Computed values

Within vdW-DF-C09, Sr replacing K (site 2 of 2) in triclinic K₂MoO₄ (potassium orthomolybdate) in P1̄, triclinic (1 in 8) is found to have a calculated widest gap in the density of states around EF of 3.623 eV and a calculated HOMO-LUMO energy gap ΔEHL of 0.052 eV.
Within HSE06@PBE, orthorhombic ordered Hf₀.₇₅Zr₀.₂₅O₂ in Pmm2, orthorhombic is found to have a calculated widest gap in the density of states around EF of 6.418 eV and a calculated HOMO-LUMO energy gap ΔEHL of 6.418 eV.
Within HSE06, triclinic CuV₂O₆ (copper(II) metavanadate) in P1̄, triclinic (remark: doubtful) is found to have a calculated widest gap in the density of states around EF of 3.305 eV.
Within revTPSS, a neutral Se vacancy in SrSe in I4/mmm (under +3% of biaxial strain in the (001) plane, 32-atom cell) is found to have a calculated widest gap in the density of states around EF of 1.899 eV and a calculated HOMO-LUMO energy gap ΔEHL of 0.184 eV. In experiments on undoped SrSe (NaCl type, Fm-3m), the optical gap is 3.73 eV (300 K, absorption edge).